Relaxed structures from a DFT study of Si on Hf's site next to interstitial H in HfO2 (Pca21)

They can include metastable forms, forms that only their symmetry keeps from distorting, and reference structures, such as a clean host or a free molecule. Many lattices were held, and may come from another functional. Learned potentials proposed many of the starting structures, and made any amorphous part.

A supercell with the defect (1 H, 47 Hf, 96 O and 1 Si atoms, net moment 1 μB), relaxed in HSE06:
145
Lattice="-5.2461 -10.0602 5.0588 -5.2461 5.0301 -10.1176 5.2461 -5.0301 -10.1176" pbc="T T T"
Hf -0.179 -1.192 -17.7
O -1.415 -4.853 -16.447
O -1.445 0.171 -16.446
O -0.724 -2.191 -15.904
Hf -2.444 -6.216 -15.152
Hf 0.172 -3.87 -15.195
Hf -2.463 -1.185 -15.181
O -3.827 -5.21 -13.906
O -1.208 -4.84 -13.924
O -3.836 -0.189 -13.918
O -1.216 0.182 -13.919
O -4.529 -7.884 -13.37
O -4.524 -2.852 -13.382
O 0.721 -2.856 -13.391
O -1.913 -2.18 -13.38
O -1.893 -7.198 -13.322
Hf -5.416 -6.203 -12.656
Hf -0.14 -6.181 -12.689
Hf 2.46 -3.848 -12.653
Hf -0.171 -1.174 -12.65
Hf -2.788 -8.919 -12.634
Hf -2.79 -3.861 -12.636
Hf -2.788 1.168 -12.643
O -1.569 -10.053 -11.459
O -4.108 -10.239 -11.373
O -4.033 -5.221 -11.386
O 1.252 -5.218 -11.392
O -1.397 -4.873 -11.391
O 3.878 -4.798 -11.386
O -4.011 -0.201 -11.39
O -1.403 0.18 -11.387
O -5.948 -7.212 -10.858
O -5.957 -2.164 -10.853
O -0.707 -2.192 -10.856
O -3.285 -7.9 -10.819
O -0.574 -7.125 -10.756
O -3.327 -2.871 -10.84
O 1.926 -2.855 -10.841
O -3.33 2.166 -10.845
Hf -2.502 -11.284 -10.127
Hf -5.086 -8.889 -10.113
Si 0.488 -8.165 -10.059
Hf -2.468 -6.2 -10.098
Hf 2.883 -6.109 -10.095
Hf 0.19 -3.855 -10.122
Hf -5.085 -3.849 -10.13
Hf -2.444 -1.179 -10.123
Hf -5.063 1.17 -10.124
H -0.736 -9.506 -9.555
O -3.832 -5.22 -8.872
O 1.424 -5.193 -8.855
O -6.457 -4.853 -8.868
O -1.213 -4.831 -8.854
O 4.047 -4.83 -8.854
O -3.836 -0.198 -8.869
O -6.451 0.18 -8.857
O -1.208 0.164 -8.863
O -3.855 -10.254 -8.847
O -1.295 -9.943 -8.844
O 0.736 -7.789 -8.457
O -1.902 -12.241 -8.291
O -4.536 -7.881 -8.319
O -7.158 -7.212 -8.326
O -1.909 -7.199 -8.298
O 3.334 -7.208 -8.328
O -4.539 -2.869 -8.315
O 0.702 -2.856 -8.315
O -7.146 -2.196 -8.29
O -1.918 -2.173 -8.312
O -4.54 2.159 -8.308
Hf -0.122 -11.255 -7.588
Hf -2.828 -8.873 -7.573
Hf 2.478 -8.933 -7.595
Hf -5.426 -6.204 -7.591
Hf -0.199 -6.141 -7.558
Hf -8.031 -3.873 -7.595
Hf -2.807 -3.847 -7.592
Hf 2.447 -3.833 -7.571
Hf -5.426 -1.193 -7.59
Hf -0.172 -1.174 -7.585
Hf -2.791 1.155 -7.606
O -1.402 -9.865 -6.35
O -4.03 -5.222 -6.353
O -4.038 -10.241 -6.318
O 1.218 -10.24 -6.298
O -9.261 -5.224 -6.322
O 1.191 -5.195 -6.321
O -6.641 -4.843 -6.331
O -1.414 -4.836 -6.327
O -4.036 -0.206 -6.333
O -1.412 0.171 -6.33
O -0.68 -12.212 -5.759
O -3.335 -7.892 -5.777
O 1.883 -7.865 -5.85
O -5.952 -7.211 -5.805
O -0.709 -7.205 -5.809
O -8.553 -2.863 -5.775
O -3.327 -2.868 -5.784
O 1.913 -2.855 -5.775
O -5.941 -2.16 -5.75
O -0.707 -2.176 -5.775
O -3.348 2.144 -5.812
Hf 0.211 -13.901 -5.058
Hf -2.438 -11.219 -5.066
Hf 0.171 -8.884 -5.055
Hf -2.455 -6.209 -5.064
Hf -5.073 -3.87 -5.06
Hf -5.078 -8.875 -5.029
Hf -7.679 -6.215 -5.043
Hf 0.173 -3.845 -5.036
Hf -2.445 -1.191 -5.05
O -3.837 -5.202 -3.857
O -3.829 -10.242 -3.796
O -1.209 -9.872 -3.807
O -9.079 -5.234 -3.789
O -1.222 -4.855 -3.801
O -6.449 -4.84 -3.802
O -3.844 -0.192 -3.805
O -1.219 0.171 -3.795
O -1.92 -12.224 -3.253
O -7.146 -7.248 -3.292
O -1.906 -7.207 -3.268
O -4.54 -7.883 -3.226
O -4.523 -2.862 -3.232
O 0.707 -2.871 -3.236
O -1.913 -2.184 -3.233
Hf -2.802 -3.932 -2.553
Hf -2.806 -8.872 -2.515
Hf -0.169 -6.206 -2.52
Hf -0.167 -1.18 -2.525
Hf -5.42 -6.173 -2.443
O -3.87 -5.348 -1.366
O -4.029 -10.264 -1.271
O -1.399 -9.876 -1.278
O -1.358 -4.795 -1.264
O -3.307 -7.94 -0.669
O -5.953 -7.239 -0.689
O -3.323 -2.834 -0.68
O -0.706 -2.146 -0.705
Hf -2.444 -11.229 -0.007
Hf -5.065 -8.906 0.008
Hf -2.489 -6.171 -0.008
O -3.835 -10.277 1.263
O -3.797 -5.268 1.342
O -4.541 -7.932 1.838
